w-aluminium nitride, W_{Al}, charge -1, spin 2, about Cs symmetry, nucleus: Al with 4 N at 1.85 to 1.91 Å, 2.92 Å from the atom with the most spin, mean of 2 alike by PBEsol on HSE06 geometries (remark: sensitive to the k-mesh) -> ²⁷Al nuclear quadrupole coupling constant (NQCC) -3.71 MHz, Voronoi atomic spin population ρ 0.105 electrons